Simulation summary

Crystal & Symmetry & lab value & Theory & Remark & Result \\
\hline
ScZr2As3 & C2/m & - & r²SCAN & - & reflection dip wavelength λ_dip 620 nm; reflectivity at the dip wavelength 37 % \\
CsTiBr3 & No. 12 & - & r2SCAN+U+rVV10 shifted to the HSE06 gap & - & zero-frequency electronic refractive index 1.87; clamped-ion dielectric permittivity ε(∞) 3.50; n(589 nm) 1.94; Δn (long-wavelength limit) 0.091; refractive-index anisotropy at 589 nm 0.179; direct absorption edge (α = 1 μm⁻¹) 2.71 eV \\
TiCo2Ga5 & No. 139 & - & r²SCAN & - & Co NQCC (absolute value) 6.10 MHz; highest-frequency Co NQR line 1.31 MHz \\
HfGeO4 & No. 141 & - & r²SCAN & - & B/G 2.32; longitudinal wave velocity 6.81 km/s; shear sound velocity 3.56 km/s; average speed of sound 3.99 km/s; Debye temperature 524 K; amorphous limit of the lattice thermal conductivity 1.5 W/m·K \\
InGa2AlO6 & No. 15 & - & r²SCAN & - & EFG tensor eigenvalue V_zz for In 7.81 ×10²¹ V/m²; EFG asymmetry parameter η at the In site 0.67; In NQCC (absolute value) 146 MHz; highest-frequency In NQR line 23.4 MHz; EFG tensor eigenvalue V_zz for Ga -4.70 ×10²¹ V/m²; EFG asymmetry parameter η at the Ga site 0.31 \\
Pa2O2Cl5 & Cmmm & - & r2SCAN+rVV10 & - & average Bader volume per Pa atom 17.5 Å^3; average Bader volume per O atom 17.3 Å^3; average Bader volume per Cl atom 31.0 Å^3 \\
HfTi4In & No. 65 & - & r²SCAN & - & calculated band gap in the presence of spin-orbit coupling 0.00 eV \\
FeCo4 & No. 139 & - & r²SCAN & - & ΔH_f -0.08 eV per atom \\
C6H14N4O6Zn & P-1 & - & r2SCAN+rVV10 & - & number of electrons in occupied 3d states per Zn atom 10; VBM-referenced center of mass of the occupied Zn 3d partial DOS -4.03 eV; number of electrons in occupied 2p states per C atom 2.2; VBM-referenced center of mass of the occupied C 2p partial DOS -4.78 eV; number of electrons in occupied 2p states per O atom 4.8; VBM-referenced center of mass of the occupied O 2p partial DOS -2.89 eV \\
NbVCo & Imma & - & r²SCAN & - & ħω_p (intraband, unscreened) 3.17 eV; lowest bare plasma energy over all polarisations 3.10 eV; lowest plasmon energy ħω_pl 9.89 eV; total solar absorptance of an opaque surface 37 %; T_vis of a 10 nm film 13 %; hyperbolic window width 0.00 eV \\
Pt & No. 194 & Pt (Fm-3m): cohesive energy 5.6 eV per atom (sublimation energy) & r²SCAN & - & DOS(E_F) (with SOC) 1.65 per eV per atom; cohesive energy including spin-orbit coupling 5.12 eV per atom \\
Er(OH)3 & P63/m & - & r²SCAN & - & hole effective mass in the ab plane 2.3 m0; m_h* (∥ c) 0.65 m0 \\
CrCoP2 & P21/m & - & r²SCAN & - & average net Bader charge per Cr atom 1.03 e; average net Bader charge per Co atom 0.22 e; average net Bader charge per P atom -0.62 e \\
Li2Tl2SeS3 & C2 & - & r2SCAN shifted to the HSE06 gap & - & calculated E_onset − E_g 0.07 eV; direct absorption edge (α = 10 μm⁻¹) 2.64 eV; direct-transition absorption coefficient α(589 nm) 2.6 per μm; maximum theoretical PV efficiency for a 0.5-micrometer-thick absorber (direct absorption only) 21.7 % \\
Zr2Rh3Pt3 & No. 47 & - & r²SCAN & - & DOS at E_F 0.73 per eV per atom \\
BaMo2O2(P2O7)2 & No. 14 & - & r2SCAN+U shifted to the HSE06 gap & - & refractive index at 589 nm in a direction 9° from the a axis 1.80; index of refraction for b-polarized light (589 nm) 1.80; refractive index at 589 nm nearly normal to the ab plane 1.92 \\
Bi12CoO20 sillenite & - & - & r2SCAN+U & - & second-order elastic constant C11 126 GPa; second-order elastic constant C12 29.3 GPa; second-order elastic constant C44 23.3 GPa \\
AgRhTe4 & No. 10 & - & r2SCAN+rVV10 & - & ρλ figure of merit along the worst transport axis 91.2 ×10⁻¹⁶ Ω m² \\
Sc5Al & No. 8 & - & r²SCAN & - & ΔH_f -0.12 eV per atom \\
PtCu3 & No. 139 & - & r²SCAN & - & shear modulus μ 56.8 GPa; Young's modulus of elasticity 155 GPa; Poisson's coefficient ν 0.36; density ρ 12.8 g cm⁻³; incompressibility K 189 GPa; universal elastic anisotropy (A_U) 1.4 \\
WMo6 & No. 139 & - & r²SCAN & metallic, and in good metals electrons carry most of the heat & B/G 2.13; longitudinal wave velocity 6.29 km/s; shear sound velocity 3.38 km/s; average speed of sound 3.78 km/s; Debye temperature 449 K; amorphous limit of the lattice thermal conductivity 1.2 W/m·K \\
PtGa & No. 198 & - & r²SCAN & - & average Bader volume per Pt atom 18.8 Å^3; average Bader volume per Ga atom 11.0 Å^3 \\
BaPd2In2 & P4/nmm & - & r²SCAN & - & number of electrons in occupied 5p states per In atom 2.1; In 5p-band center vs. E_F (occupied states) -2.35 eV \\
UPu4S10 & No. 87 & - & r²SCAN & - & magnitude of the spin contribution to the uranium magnetic moment in the presence of SOC 1.26 μB; magnitude of the spin contribution to the plutonium magnetic moment in the presence of SOC 4.07 μB; magnitude of the spin contribution to the sulfur magnetic moment in the presence of SOC 0.13 μB; total spin magnetic moment with spin-orbit coupling 17.29 μB per formula unit \\
Rb3NaAu2Bi2 & No. 6 & - & r2SCAN+SOC & - & energy separation of the spin-split valence bands 140 meV; linear spin-splitting coefficient for holes 0.80 eV Å; spin splitting Δ_CB 70 meV; spin-splitting parameter α of the conduction band 1.2 eV Å \\
CsCeBeSe4 & No. 11 & - & r2SCAN+rVV10 & - & ΔH_f -1.40 eV per atom \\
La7Co4InGe12 & P4/m & - & r²SCAN & - & number of electrons in occupied 5d states per La atom 2.3; La 5d-band center vs. E_F (occupied states) -2.59 eV; number of electrons in occupied 4f states per La atom 0.2; La 4f-band center vs. E_F (occupied states) -1.62 eV; number of electrons in occupied 3d states per Co atom 7.9; Co 3d-band center vs. E_F (occupied states) -1.58 eV \\
KAgSnBr6 & No. 163 & - & r2SCAN+rVV10 & - & ΔH_f -0.94 eV per atom \\
MnInCr2O6 & No. 1 & - & r2SCAN+U & - & number of electrons in occupied 3d states per Cr atom 4.1; VBM-referenced center of mass of the occupied Cr 3d partial DOS -2.53 eV; number of electrons in occupied 2p states per O atom 5.0; VBM-referenced center of mass of the occupied O 2p partial DOS -3.75 eV \\
Pd8Zn2In & No. 71 & - & r²SCAN & - & ε_1 at 633 nm -5.6; ε_2 at 633 nm 21 \\
KInVCl6 & P-31c & - & HSE06 & - & calculated band gap 2.97 eV \\
Sc3O & No. 182 & - & r²SCAN & - & incompressibility 91 GPa \\